First-principles data

HSE06 run on Si dangling bond (backed by one Ge, one O and one Si) with added H near the interface of SiO2 on Si0.5Ge0.5(001) strained to Si, z = 0.7 Å into Si0.5Ge0.5, with z = 0 at interface 2 (remark: one site in one model; shallow levels aren't counted; a lower structure may be missing) finished: stable charge state for E_F from E_V to E_C in Si0.5Ge0.5 = 0.00 e